First-principles data

| compound | case | theory | remark | length of the H atom's shortest bond, to S (charge state 0) [Å] | intrinsic atomic orbital (IAO) charge of the H atom (charge state 0) [e] | largest Hirshfeld spin of one atom, on W (charge state 0) [μB] |
|---|---|---|---|---|---|---|
| H_i near the a-HfO<sub>2</sub>/1L-WS<sub>2</sub> interface | interface 2, 0.4 Å deep in monolayer WS<sub>2</sub>, binds 1 O when in charge state +1 and 1 Hf when in charge state -1 | HSE06+D3(BJ) | one site in one model | 1.399 | 0.07 | 0.51 |